DFT results

crystal & symmetry & system & theory & remark & result \\
\hline
A-La$_{2}$O$_{3}$ & - & copper substitutional on lanthanum (CuLa), charge +1, spin 1/2, about C1 symmetry, nucleus: O with 5 La at 2.68 to 2.81 Å and 2 O at 2.92 to 2.98 Å, with the most spin & HSE06 & a lower, rearranged state exists & isotropic ¹⁷O HFCC -39.9 MHz; anisotropic part b of the ¹⁷O hyperfine interaction (A∥ = a$_{iso}$ + 2b) -127 MHz; eQV_zz/h at the ¹⁷O nucleus -16.0 MHz; nuclear quadrupole coupling asymmetry η 0.02; site spin magnetisation (Voronoi-cell integration) 0.897 electrons; s-orbital spin population in the atom's PAW sphere 0.012 electrons \\
m-ZrO$_{2}$ & - & hafnium–titanium complex (HfZr–TiZr), charge -2, spin 1, about C1 symmetry, nucleus: O with 2 Zr at 2.11 to 2.23 Å, 1 Hf at 2.15 Å and 1 Ti at 2.25 Å, 2.25 Å from the atom with the most spin & HSE06 & - & isotropic ¹⁷O HFCC 1.37 MHz; anisotropic part b of the ¹⁷O hyperfine interaction (A∥ = a$_{iso}$ + 2b) -1.32 MHz; eQV_zz/h at the ¹⁷O nucleus 0.38 MHz; nuclear quadrupole coupling asymmetry η 0.35; site spin magnetisation (Voronoi-cell integration) 0.038 electrons; p-orbital spin population in the atom's PAW sphere 0.003 electrons \\
monoclinic HfO2 & P21/c & S on O's site next to Sr on Hf's site, charge +1, spin 1/2, on the O site with 3 Hf at a mean 2.08 Å, about C1 symmetry, nucleus: O with 1 S at 1.66 Å, 2 Hf at 2.19 to 2.25 Å and 1 Sr at 2.46 Å, 1.66 Å from the atom with the most spin & r2SCAN on HSE06 geometries & this charge is never the stable one; in a test radical the isotropic part was over 25% off the all-electron value & isotropic ¹⁷O HFCC -32.3 MHz; anisotropic part b of the ¹⁷O hyperfine interaction (A∥ = a$_{iso}$ + 2b) -24.6 MHz \\
α-Al$_{2}$O$_{3}$ & R-3c & palladium substitutional on aluminum (PdAl), charge -2, spin 1/2, about C1 symmetry, nucleus: O with 3 Al at 1.77 to 1.86 Å and 1 Pd at 2.10 Å, 2.1 Å from the atom with the most spin & PBEsol on HSE06 geometries & - & isotropic ¹⁷O HFCC -14.7 MHz; anisotropic part b of the ¹⁷O hyperfine interaction (A∥ = a$_{iso}$ + 2b) -6.69 MHz; site spin magnetisation (Voronoi-cell integration) 0.037 electrons \\
ordered Hf$_{0.5}$Zr$_{0.5}$O$_{2}$ & Pc & platinum substitutional on hafnium (PtHf), polar orthorhombic phase, Hf and Zr in alternate (001) planes, charge -3, spin 1/2, about C1 symmetry, nucleus: O with 2 Zr at 2.05 to 2.19 Å and 1 Hf at 2.15 Å, 2.64 Å from the atom with the most spin & DD-PBE0 on HSE06 geometries & this charge is never the stable one & isotropic ¹⁷O HFCC -37.2 MHz; anisotropic part b of the ¹⁷O hyperfine interaction (A∥ = a$_{iso}$ + 2b) -14.5 MHz; site spin magnetisation (Voronoi-cell integration) 0.098 electrons \\
beta-Ga$_{2}$O$_{3}$ & - & lithium–hydrogen complex (Li$_{\mathrm{Ga}}$–H$_{\mathrm{i}}$), charge 0, spin 1/2, on the Ga site with 4 O at a mean 1.84 Å, about C1 symmetry, nucleus: O with 3 Ga at 1.85 to 2.00 Å, 2.5 Å from the atom with the most spin & HSE06 & - & isotropic ¹⁷O HFCC -33.8 MHz; anisotropic part b of the ¹⁷O hyperfine interaction (A∥ = a$_{iso}$ + 2b) -23.7 MHz; eQV_zz/h at the ¹⁷O nucleus 3.31 MHz; nuclear quadrupole coupling asymmetry η 0.09; site spin magnetisation (Voronoi-cell integration) 0.135 electrons; s-orbital spin population in the atom's PAW sphere 0.005 electrons \\
alpha-quartz SiO$_{2}$ & - & zirconium–potassium complex (Zr$_{\mathrm{Si}}$–K$_{\mathrm{i}}$), charge 0, spin 1/2, about C1 symmetry, nucleus: O with 1 Si at 1.58 Å, 1 Zr at 2.03 Å and 1 K at 2.65 Å, 2.03 Å from the atom with the most spin & HSE06 & this charge is never the stable one & isotropic ¹⁷O HFCC -3.51 MHz; anisotropic part b of the ¹⁷O hyperfine interaction (A∥ = a$_{iso}$ + 2b) -3.22 MHz; eQV_zz/h at the ¹⁷O nucleus -2.86 MHz; nuclear quadrupole coupling asymmetry η 0.54; site spin magnetisation (Voronoi-cell integration) 0.052 electrons; p-orbital spin population in the atom's PAW sphere 0.009 electrons \\